Calculated properties

- gas-phase reaction HfCp2Cl2 + HOSiH2OSiH2OH → Hf(OSiH2OSiH2OH)CpCl2 + CpH, second reactant: a molecular model of a pair of neighbouring silanols; surface modeled: silica: ωB97X-D3(BJ) H–C Mayer bond order in the second product (new bond) 0.92